Task: estimate the PBEsol+DMFT result for tetragonal MnFeZrGe₂ in I4̄m2, No. 119 (+3% biaxial strain in the (110) plane).
Answer: computed bandgap 0.00 eV

Task: estimate the HSE06+D3(BJ) result for orthorhombic Mo₂SSe₃ in Pmm2, No. 25.
Answer: computed bandgap 1.16 eV

Task: estimate the PBEsol+DMFT result for Ca2CoZn2 in Immm.
Answer: computed bandgap 0.00 eV

Q: What does PBEsol give for monoclinic gadolinium vanadate (GdVO₄) in P2/c, No. 13 (on the lattice of GdTaO4)?
A: The computed bandgap is 1.88 eV.

Q: What does HSE06+D3 give for triclinic C₃S₈ in P1̄, No. 2?
A: The computed bandgap is 2.51 eV.

Q: What does HSE06+D3 give for trigonal HgInTeI in P3m1, No. 156 (+0.8% biaxial strain in the (0001) plane)?
A: The computed bandgap is 1.26 eV.

Measurements on unstrained Si2Te3 (P-31c) find a band gap of 2.2 eV.
Task: estimate the HSE06 result for Si2Te3 in P-31m (+1.5% shear strain between [1-100] and [11-20]).
Answer: computed bandgap 0.00 eV

Q: What does GW (G0W0 from HSE06) give for orthorhombic disilver trioxide (Ag₂O₃) in Fdd2, No. 43 (-2% biaxial strain in the (100) plane)?
A: The computed bandgap is 1.87 eV.

Task: estimate the HSE06 result for tetragonal Hf₄PtPd in P4/mmm, No. 123.
Answer: computed bandgap 0.00 eV

In experiments on SrBi2O6 (P-31m), the band gap is 1.93 eV (PbSb2O6 type).
Task: estimate the GW (G0W0 from r2SCAN) result for SrBi2O6 in P-31m.
Answer: computed bandgap 2.92 eV

Task: estimate the LDA result for hexagonal MoReS₄ in P6̄m2, No. 187.
Answer: computed bandgap 0.00 eV

Q: What does GW (G0W0 from r2SCAN) give for Hf3ZrS5Se3 in P3m1?
A: The computed bandgap is 0.95 eV.

Q: What does LAK give for trigonal Rh₂In₃ in P3̄m1, No. 164?
A: The computed bandgap is 0.00 eV.

Task: estimate the r²SCAN result for Al2BN2As in P3m1.
Answer: computed bandgap 0.00 eV

Task: estimate the HSE06 result for FrAgSnCl2F4 in C2 (+1.6% biaxial strain in the (001) plane).
Answer: computed bandgap 4.40 eV

Task: estimate the PBEsol result for Co2Al3 in P-3m1 (-1% biaxial strain in the (11-20) plane).
Answer: computed bandgap 0.00 eV